atomic Ni adsorbed on Al/Ni-terminated NiAl(110) precovered with 4.3 Al(CH3) per nm², A = 0.94 nm²
functional: rev-vdW-DF2
closest Ni(ads)–Al(surf) contact: 2.32 Å
shortest nickel-nickel bond from adsorbate to surface: 2.64 Å